First-principles data

Q: What does r²SCAN give for Ba2O12Os3Rb (space group R-3m, No. 166)?
A: The mean Bader atomic volume of rubidium is 20.3 Å³, the mean Bader atomic volume of barium is 25.3 Å³, the mean Bader atomic volume of osmium is 9.9 Å³ and the mean Bader atomic volume of oxygen is 13.2 Å³.